Formula  Functional  Remark  Result
Cu-for-B substitution in a suspended h-BN monolayer  rev-vdW-DF2  depends on the cell's size; a lower bound, as the guest's own compounds aren't counted; not checked against measurements  formation energy when neutral (B-rich, with Cu from fcc Cu) 7.48 eV; formation energy when neutral (N-rich, with Cu from fcc Cu) 4.93 eV
an adatom of O on free-standing monolayer InSe  rev-vdW-DF2  the same atoms are lower as another defect; not checked against measurements  formation energy when neutral (from O2 gas) -0.19 eV
Bi on Se's site in free-standing monolayer SnSe (puckered)  r²SCAN+rVV10  not checked against measurements  formation energy when neutral (from solid Bi and solid Se) 1.96 eV
V atom in place of Mo in an isolated MoS2 monolayer (2H polytype) with both in-plane lattice constants expanded by 2%  r²SCAN+rVV10  not checked against measurements  formation energy when neutral (from bcc V and bcc Mo) 0.09 eV
Hf substituting for Mo in free-standing monolayer 2H-MoSe2  r²SCAN+rVV10  a lower bound, as the guest's own compounds aren't counted; not checked against measurements  formation energy when neutral (Mo-rich, with Hf from hcp Hf) -0.60 eV; formation energy when neutral (Se-rich, with Hf from hcp Hf) -2.64 eV
Ta on W's site in free-standing monolayer 2H-WSe2  rev-vdW-DF2  depends on the cell's size; a carrier spreads over the cell; a lower bound, as the guest's own compounds aren't counted; not checked against measurements  formation energy when neutral (W-rich, with Ta from bcc Ta) -0.61 eV; formation energy when neutral (Se-rich, with Ta from bcc Ta) -2.09 eV
In substituting for S in free-standing monolayer 2H-WS2  rev-vdW-DF2  a lower bound, as the guest's own compounds aren't counted; not checked against measurements  formation energy when neutral (W-rich, with In from solid In) 1.95 eV; formation energy when neutral (S-rich, with In from solid In) 3.19 eV
I substituting for Te in free-standing monolayer 2H-MoTe2  rev-vdW-DF2  not checked against measurements  formation energy when neutral (from solid I and solid Te) 1.21 eV
substrate-free 1L-SnO with one adsorbed Ti atom  hybrid DFT (HSE06)  the same atoms are lower as another defect; not checked against measurements  formation energy when neutral (from hcp Ti) 1.54 eV
coplanar S vacancy pair on neighbouring sites in free-standing 1T-HfS2 monolayer  r²SCAN+rVV10  depends on the cell's size; not checked against measurements  formation energy when neutral (from α-S) 8.04 eV; formation energy when neutral (Hf-rich) 2.83 eV; formation energy when neutral (S-rich) 8.04 eV
in-plane V_S–V_S complex in freestanding single-layer GaS  r²SCAN+rVV10  not checked against measurements  formation energy when neutral (from α-S) 6.00 eV; formation energy when neutral (Ga-rich) 3.07 eV; formation energy when neutral (S-rich) 6.00 eV
extra Ge atom on the surface of free-standing puckered monolayer GeS  r²SCAN+rVV10  not checked against measurements  formation energy when neutral (from diamond-structure Ge) 1.71 eV; formation energy when neutral (Ge-rich) 1.71 eV; formation energy when neutral (S-rich) 2.03 eV
vacancy of Pt beside a vacancy of Se in free-standing monolayer 1T-PtSe2  hybrid DFT (HSE06)  depends on the cell's size; a hybrid suits the metal reservoir poorly; not checked against measurements  formation energy when neutral (from fcc Pt and solid Se) 4.73 eV; formation energy when neutral (Pt-rich) 3.96 eV; formation energy when neutral (Se-rich) 3.18 eV
Bi substituting for O in free-standing monolayer BiOCl  hybrid DFT (HSE06)  the same atoms are lower as another defect; not checked against measurements  formation energy when neutral (from solid Bi and O2 gas) 7.12 eV
In substituting for Si in free-standing monolayer MoSi2N4  rev-vdW-DF2  a carrier spreads over the cell; not checked against measurements  formation energy when neutral (from solid In and diamond-structure Si) 4.41 eV
As_Sn in free-standing monolayer 1T-SnS2  hybrid DFT (HSE06)  a lower bound, as the guest's own compounds aren't counted; not checked against measurements  formation energy when neutral (Sn-rich, with As from solid As) 2.00 eV; formation energy when neutral (S-rich, with As from solid As) 0.64 eV